Calculated properties

Task: estimate the r2SCAN+rVV10 result for a C atom (bonded to 3 C and Hf) of intact adsorbed Hf(MeCp)2Me(OMe) on pristine Ru(0001) (adsorbed at a surface density of 0.63 × 10¹⁴ per cm²) (remark: partly dissociated, with a bond stretched by over 18%; at best metastable, as a reacted form is lower).
Answer: shortest bond length C-C 1.40 Å, longest bond length C-C 1.49 Å, bond length C-Hf 2.57 Å and height above the adsorbate-free surface's top heavy atom 3.5 Å

Q: What does r2SCAN+rVV10 give for a C atom (bonded to 2 C and Co, and to Cu of the surface) of intact adsorbed dicobalt hexacarbonyl tert-butylacetylene on pristine Cu(111) (adsorbed at a surface density of 0.67 × 10¹⁴ per cm²) (remark: partly dissociated, with a bond stretched by over 18%)?
A: The shortest bond length C-C is 1.43 Å, the longest bond length C-C is 1.56 Å, the bond length C-Co is 2.00 Å, the bond length C-Cu (to the surface) is 2.07 Å and the height above the adsorbate-free surface's top heavy atom is 2.2 Å.

Task: estimate the r2SCAN+rVV10 result for a C atom (in C13H17HfO; bonded to 3 C and Hf; one of 2 alike) of reacted Hf(MeCp)2Me(OMe) (split into C13H17HfO (on Mo and O) and CH3 (on Mo)) on Mo(110)-(2×1) with 0.5 ML of O in threefold hollow sites (adsorbed at a surface density of 0.55 × 10¹⁴ per cm²) (remark: other products may be lower).
Answer: shortest bond length C-C 1.41 Å, longest bond length C-C 1.49 Å, bond length C-Hf 2.59 Å and height above the adsorbate-free surface's top heavy atom 3.0 Å